We ran transition-state theory on optB88-vdW//r2SCAN+rVV10 on C6H6 adsorbed on amorphous SiO2 with 4.1 OH per nm² (1.45 nm² cell, gas at 10 Pa) (remark: not checked against measurements; one patch of a glass that a learned potential made; the slab has a lower form) and found that its log10 of the equilibrium fractional coverage by the intact molecule at 250 °C, ignoring reactions is -3.6.